DFT results

At the binary-encounter-Bethe (BEB) theory on Hartree-Fock orbitals with an ωB97M-V threshold level, gaseous ZnHEt (name: ethylhydridozinc) (remark: not checked against measurements) shows a Maxwellian EII rate coefficient at kT_e = 2 eV of 2.5e-16 m³/s, a Maxwellian EII rate coefficient at kT_e = 3 eV of 2e-15 m³/s, a Maxwellian EII rate coefficient at kT_e = 5 eV of 1.2e-14 m³/s and a Maxwellian EII rate coefficient at kT_e = 10 eV of 6.3e-14 m³/s.